At the HSE06 ΔSCF on r²SCAN+rVV10 geometries level, a surface Al atom (bonded to 3 O and F, and to F of the adsorbate; 3.0 Å below the adsorbate-free surface's top heavy atom) beside reacted HF (split into F (on Al) and H (on O)) on amorphous Al₂O₃ surface with F at an areal density of 7.2 atoms/nm² (surface concentration Γ = 0.90 nm⁻²) (remark: its lab check passed, but had no case like this; one small patch, and a learned potential made the glass; the surface is metastable, as it has a lower form; other products may be lower) shows an EB(Al 2p3/2) − EB(substrate Al 2p3/2) of 0.36 eV.
According to PBEsol ΔSCF on r²SCAN+rVV10 geometries, a surface Al atom (bonded to 6 Ru and 2 Al, and to O of the adsorbate; 0.1 Å above the adsorbate-free surface's top heavy atom) beside intact adsorbed hexafluoroacetylacetone (enol) on clean RuAl(110) surface (surface concentration Γ = 1.00 nm⁻²) (remark: its lab check passed, but had no case like this) has an EB(Al 2p3/2) − EB(substrate Al 2p3/2) of 0.70 eV.